Computed values

compound, symmetry, case, theory, remark, result
[Co(NH3)(H2O)5]³⁺ complex in water, -, "octahedral, singlet", B3LYP-D4/C-PCM with 12 explicit outer waters, -, avg. d(Co–NH3) 1.929 Å; average Co–O_w bond distance 1.926 Å; no. of H-bonds donated to outer H₂O 10; number of hydrogen bonds accepted from outer-sphere water molecules 1
Al2O3, R-3c, "corundum-type structure, in uniaxial strain normal to (11-20), lateral lattice held", RPBE, -, true axial stress σ_t under 1.2% tensile strain 5.00 GPa; true axial stress σ_t under 3% tensile strain 11.9 GPa; true axial stress σ_t under 6% tensile strain 21.6 GPa; true axial stress σ_t under 9% tensile strain 28.7 GPa; true axial stress σ_t under 12% tensile strain 32.5 GPa
antipolar o-HfO2 (Pbca) with 3.12% Sr cation substitution compensated by 1.56% vacancies on the O sublattice, -, "clamped to the polar phase's (001) plane at +1% biaxial strain, in its own lowest orientation, one quasi-random Hf31SrO63 cell", DFT-LDA, not checked against measurements, smallest pseudocubic lattice constant 4.927 Å; intermediate pseudocubic lattice constant 5.032 Å; longest edge of the pseudocubic cell 5.245 Å
CHNC* fragmentation step giving CH* + CN* on an Ru(10-11) slab, -, -, harmonic transition-state theory on RPBE//rev-vdW-DF2, -, base-10 logarithm of the forward reaction rate constant in s⁻¹ at 200 °C 10.3; base-10 logarithm of the forward reaction rate constant in s⁻¹ at 300 °C 10.8; base-10 logarithm of the forward reaction rate constant in s⁻¹ at 400 °C 11.2; base-10 logarithm of the per-site reverse rate constant in s⁻¹ at 300 °C and unit coverages -3.3
gas-phase reaction TiCp2I2 → TiCp2I + I, -, -, PBE0-D3(BJ), -, BDE_298 170.1 kJ mol⁻¹; molar reaction entropy Δ_rS_m at 298 K and 1 bar 149 J/(mol K)
F-covered Si(100)-p(2×1) with all dimers doubly occupied (one F per dimer Si), -, "Xe atom (no bond to the surface) of reacted XeF2 (split into Xe (with no bond to the surface) and 2 × F (on Si)), coverage 0.85 per nm²", HSE06 ΔSCF on r2SCAN+rVV10 geometries, not checked against measurements; other products may be lower, Xe 3d5/2 binding energy shift relative to Xe bonded to 2 F in gas-phase XeF2 -4.26 eV
monoclinic HfO2, P21/c, "F on O's site next to Si on Hf's site, charge +1, on the O site with 3 Hf at 2.04 to 2.14 Å", r2SCAN meta-GGA, such values missed their lab check, initial-state ΔBE(O 1s) vs. defect-free crystal (single atom at r = 4.2 Å from defect center) 0.40 eV
amorphous oxide with a metal composition of In:Ga:Zn = 2:3:1, -, nearest metal to an H on metal at an O vacancy holding one H (charge +1), HSE06 ΔSCF on r2SCAN geometries, "not checked against measurements; a learned potential made the glass; without the cell's charged background, about 0.2 eV higher per unit of positive charge; some sites include a lasting rearrangement of the glass", "Ga 2p XPS binding-energy shift from the element's average in the defect-free film (mean over 6 Ga-occupied sites) 0.11 eV; minimum Ga 2p core-level binding-energy shift over 6 Ga sites (relative to the Ga mean in the defect-free film) -0.22 eV; E_b(Ga 2p, highest of 6 Ga sites) − E_b(Ga 2p, defect-free film mean) 0.26 eV"
NiAl, "Pm-3m, No. 221", "isolated 1.73 nm thick (111) slab, 21 atomic layers, both faces Al-terminated", RPBE on rescaled r2SCAN geometries, this method missed its lab check on elements' work functions, work function Φ 4.21 eV
gas-phase reaction YCl → Y + Cl, -, -, a collision-limit estimate on PBE0-D3(BJ), not checked against measurements, log10 of the upper-bound first-order rate constant (s⁻¹) in the high-pressure limit at 200 °C -40.4; log10 of the upper-bound first-order rate constant (s⁻¹) in the high-pressure limit at 300 °C -30.7; log10 of the upper-bound first-order rate constant (s⁻¹) in the high-pressure limit at 400 °C -23.9
a 4-layer stack of BN in Ab Bc Ca Ac stacking, -, "sites lettered from the bottom, anions in capitals", r2SCAN+rVV10, -, cell parameter a (kept at the isolated-layer value) 2.498 Å
"Cl_i defect in amorphous Ga-Zn oxide, cation ratio Ga:Zn = 2:1", -, "charge -1, as a chloride ion, with Cl bonded to Zn at 2.22 Å", r2SCAN meta-GGA, a learned potential made the glass, "ω_max of the defect (harmonic, host fixed) 290 cm^-1; net Bader charge of that chlorine atom -0.68 e"
wurtzite AlN containing 33.3 at.% scandium relative to total cations, -, "stress-free, one quasi-random Al32Sc16N48 cell, single domain", DFT-LDA, -, second-order elastic constant C11 311 GPa; second-order elastic constant C12 160 GPa; second-order elastic constant C13 142 GPa; second-order elastic constant C33 187 GPa; second-order elastic constant C44 102 GPa
Si28B24N54C8H10 model of amorphous SiBCN with 8 at.% hydrogen, -, "one He atom, at one cell's lowest site, centred 3 Å from the nearest atom of the undisturbed glass, closest contact He to H 3.01 Å", rev-vdW-DF2 on r2SCAN+rVV10 geometries, not checked against measurements; the glass is a bond-switching model, "solution energy E_sol (gas-phase reference, negative = bound) -0.06 eV"
4H-SiC, "P63mc, No. 186", "C_{i}-O_{i} pair, 4H polytype, charge +2, on the C site with 4 Si at 1.88 to 1.90 Å, atom: O with 1 C at 1.47 Å and 2 Si at 1.67 to 1.73 Å, part of the defect", PBEsol ΔSCF on r2SCAN geometries, such values missed their lab check, O 1s BE shift referenced to the oxygen-on-carbon defect with charge +2 0.14 eV
B-Ta2O5, C2/c, Mo on Ta's site, r2SCAN with HSE06 band edges, not converged with the cell's size; less sure for a partly filled d or f shell; a charge may not be stable; the host's gap is unsure, (−3/−2) CTL above the VBM 4.56 eV; (−3/−2) CTL below the CBM 0.18 eV